DFT results

DFT-r2SCAN run on KLaTi2O6 (P4/mmm, tetragonal), P4/mmm site ordering, fraction of unlike pairs = 67% finished: volume = 12 Å³ per atom
MACE-MPA-0 (machine-learned potential) run on KLaHf2O6 (Amm2, orthorhombic), initial space group Cm finished: volume = 14 Å³ per atom